DFT results

Crystal	Symmetry	Case	Method	Formation energy with Fermi level in mid gap [eV]
Ba2CaAl2P4	C2/m	La on Ca's site, in the growth that favours it most	r2SCAN+rVV10 with HSE06 band edges	-0.21
alpha-CaAlF5	C2/c	interstitial H, in the growth that favours it most	r2SCAN with HSE06 band edges	1.55